Computed values

C-doped Ru (10-13) grain boundary (dopant at interstitial position 1, cell enlarged 3-fold)
functional: PET-MAD (a learned potential)
E_seg per defect: -1.21 eV
excess volume Vex: 0.169 Å